First-principles data

Within r2SCAN on r2SCAN+rVV10 geometries, a surface Rh atom (bonded to 9 Rh, and to C and 2 Co of the adsorbate; level with the adsorbate-free surface's top heavy atom) beside reacted dicobalt hexacarbonyl tert-butylacetylene (split into C10H10Co2O4 (on Rh) and 2 × CO (on Rh)) on Rh(111) (clean surface) (areal coverage of 1.01 per square nanometer) (remark: other products may be lower) is found to have a Bader charge of Rh (ground state) of -0.05 e and a Bader charge of Rh (with the core hole, counting its charge) of -0.16 e.